RPBE//rev-vdW-DF2 run on reaction cyclo[CH(SiI3)CHCHCHCH]* → cyclo[CH(SiI2)CHCHCHCH]* + I* on Si-terminated hexagonal MoSi2(10-11) (remark: not checked against measurements; the surface itself rearranges) finished: energy change of the surface reaction, each species adsorbed on its own = -0.31 eV